Calculated properties

compound	system	method	remark	+2/+1 CTL referenced to the VBM of amorphous InGaZnO4 [eV]
interstitial B near the interface of amorphous SiO2 on amorphous InGaZnO4	0.6 Å into the amorphous SiO2 from interface 2, bonded to 3 O at charge +3, bonded to 3 O at charge +1	r²SCAN	one site in one model; a metastable level in HSE06; not converged with the cell's size; the same calculation in HSE06 missed its lab check	0.95